Computed values

[PET-OMAD-S (machine-learned potential)] Si₃GeSn₂ in #8 (remark: without LO-TO splitting): maximum zone-center phonon frequency (no LO-TO splitting) = 453 1/cm
[PBEsol] CoNiB₂ in #31 (remark: without LO-TO splitting): maximum zone-center phonon frequency (no LO-TO splitting) = 777 1/cm